* Pa3SmNd2O12 in Imma, orthorhombic: r2SCAN density 9.02 g/cm³, energy above competing phases 20 meV/atom